ωB97X-D3(BJ) run on SiBr4 + SiH(CH3)3 → SiHBr3 + SiBr(CH3)3 (gas-phase ligand exchange) finished: Si-H distance (new bond in the first product) = 1.47 Å, Si-H Mayer bond order (new bond in the first product) = 0.94, Hirshfeld charge on the Si in the first product = 0.28 e, Si-Br distance (new bond in the second product) = 2.24 Å, Si-Br Mayer bond order (new bond in the second product) = 1.06, Hirshfeld charge on the Si in the second product = 0.37 e
HSE06 hybrid DFT run on polar orthorhombic hafnium oxide in #29, Ti(Hf)–C(O), charge -1, spin 1/2, on the O site with 3 Hf at a mean 2.10 Å, about C1 symmetry, nucleus: O with 3 Hf at 2.04 to 2.14 Å, 2.73 Å from the atom with the most spin (remark: this charge is never the stable one; the electron may be partly the host's own) finished: principal ¹⁷O hyperfine value (smallest in size) = -11.3 MHz, principal ¹⁷O hyperfine value (middle in size) = -11.3 MHz, principal ¹⁷O hyperfine value (largest in size) = -29.3 MHz, core-polarization part of the isotropic ¹⁷O hyperfine coupling = 4.74 MHz